ωB97M-V//ωB97X-D3(BJ) run on the gas-phase ion-pair formation e⁻ + MoCl(OEt) → MoCl⁻ + OEt⁺ (rearranged) + e⁻ (remark: not checked against measurements; a ground state's spin is unsure) finished: thermochemical threshold E_th(0 K) = 8.66 eV
CCSD(T)//ωB97X-D3(BJ) run on gas-phase dissociative ionization e⁻ + nPrCHO → CH3CH2CHCHO⁺ (rearranged) + H + 2 e⁻, parent molecule: butanal finished: thermochemical threshold E_th(0 K) = 10.74 eV
PBE0-D3(BJ)//ωB97X-D3(BJ) run on gas-phase EI fragmentation pathway RhH(PF3)4 + e⁻ → Rh(PF3)4 + H⁺ + 2e⁻ (remark: not checked against measurements) finished: thermochemical threshold E_th(0 K) = 16.73 eV
B2GP-PLYP-D3(BJ)//ωB97X-D3(BJ) run on the gas-phase dissociative ionization e⁻ + GaBr3(NHMe2) → GaBr2(NHMe2) + Br⁺ + 2 e⁻ (remark: not checked against measurements) finished: thermochemical threshold E_th(0 K) = 15.60 eV
PBE0-D3(BJ)//ωB97X-D3(BJ) run on gas-phase dissociative electron attachment e⁻ + Si(vinyl)F3 → Si(vinyl)F2 + F⁻ (remark: not checked against measurements) finished: thermochemical threshold E_th(0 K) = 3.52 eV
ωB97M-V//ωB97X-D3(BJ) run on CH2⁺ + N + 2e⁻ channel in electron ionization of gaseous H2CN, parent molecule: methaniminyl radical (remark: not checked against measurements) finished: thermochemical threshold E_th(0 K) = 16.78 eV
ωB97M-V//ωB97X-D3(BJ) run on electron-induced dipolar dissociation of gaseous RuCl3(NH2) into Cl⁻ and RuCl2(NH2)⁺ (remark: not checked against measurements) finished: thermochemical threshold E_th(0 K) = 7.75 eV
CCSD(T)//ωB97X-D3(BJ) run on the gas-phase dissociative electron attachment e⁻ + TaHCl3 → TaCl3⁻ + H (remark: not checked against measurements; a ground state's spin is unsure) finished: thermochemical threshold E_th(0 K) = 1.49 eV